Computed values

Q: What does DFT (LDA) give for ScLuSiGeO7 in P1, no. 1 (remark: doubtful: it includes the strain energy of another functional's geometry)?
A: The energy of mixing from LuScSi2O7 and LuScGe2O7 in the C2 structure is 8.157 meV/atom.